compound & space group & system & method & remark & result \\
\hline
Sb3GaP4 & P3m1 & - & LDA & doubtful: it relaxed to a cell whose proportions differ from the given one's by over 8% & softest optical mode frequency at q = 0 (negative if unstable) -26.14 cm⁻¹ \\
AlGa2B3N2P4 & Cm, No. 8 & biaxial ε∥ = +0.75%, (001) plane & HSE06 & - & calculated band-gap energy 1.06 eV \\
MoPt & Amm2 & - & GGA-PBEsol & without LO-TO splitting & ω_max(Γ) 228 cm⁻¹ \\
NaCd2InSe3S & Cm & - & GGA-PBEsol & - & longitudinal wave velocity of the polycrystalline aggregate 3.489 km s⁻¹; vt (polycrystal) 1.558 km s⁻¹; elastic Debye temperature θD 172.1 K \\